Computed values

| Compound | Space group | System | Functional | Remark | Result |
|---|---|---|---|---|---|
| In2TiO5 | Pnma | electrons | r2SCAN + SOC | - | maximum S²σ/τ at 300 K 2.3 ×10¹⁰ W/(m K² s); maximum S²σ/τ at 600 K 6.5 ×10¹⁰ W/(m K² s); maximum S²σ/τ at 900 K 12 ×10¹⁰ W/(m K² s) |
| ZnBeSe2 | I-42d, tetragonal | free holes | HSE06 + SOC | - | maximum PF/τ at 600 K with a Seebeck coefficient of at least 100 μV/K in magnitude 24 ×10¹⁰ W/(m K² s) |
| LiCo2O4 | P2/m, monoclinic | - | r2SCAN+U | - | phonon cutoff frequency 703 cm^-1; highest longitudinal-optic mode frequency at the Brillouin zone centre 690 cm^-1; ⟨ω_ph⟩ 433 cm^-1; Debye temperature from the mean phonon frequency 830 K; widest gap in the phonon density of states 0 cm^-1; ZPVE 80.4 meV per atom |
| LiCdBO3 | P-6, hexagonal | at 300 kelvin | r2SCAN | - | third- to second-order force ratio F_3/F_2 in percent at classical thermal displacements 16; four-phonon percentage of the total scattering rate of heat-carrying phonons 17; 100 × κ_C/(κ_P + κ_C) 5 |
| layered perovskite Sr2TiO4 | - | - | r2SCAN | - | hole Fröhlich coupling constant 3.6; dimensionless Fröhlich coupling strength for conduction electrons 2.6 |
| Cd2BeO3 | Cmc21, orthorhombic | free holes | r2SCAN + SOC | The undoped crystal's own electrons and holes change the coefficient by 10 μV/K or more up to 10¹⁸ per cm³ at 900 K, and the second set's often at heavier doping and lower temperature too. Those values hang on the gap, and on giving electrons and holes the same relaxation time. r2SCAN usually makes a gap too narrow. HSE06 gives these bands a gap of 2.15 eV | Seebeck coefficient S at T = 900 K and doping concentration 1e+18 cm⁻³ 747 uV/K; Seebeck coefficient S at T = 900 K and doping concentration 1e+19 cm⁻³ 604 uV/K; Seebeck coefficient S at T = 900 K and doping concentration 1e+20 cm⁻³ 407 uV/K; Seebeck coefficient S at T = 900 K and doping concentration 1e+21 cm⁻³ 211 uV/K |
| trirutile Fe2TeO6 | - | at 300 kelvin | r2SCAN+U | - | phonon frequency at which cumulative κ_lat reaches 50% of the total 88 cm^-1; phonon frequency at which cumulative κ_lat reaches 90% of the total 201 cm^-1 |
| Mg6MnS8 | Fm-3m, cubic | - | r2SCAN | - | square root of the per-axis mean-square displacement (MSD) of Mg at 298 K 0.095 Å; square root of the per-axis mean-square displacement (MSD) of Mn at 298 K 0.077 Å; square root of the per-axis mean-square displacement (MSD) of S at 298 K 0.082 Å |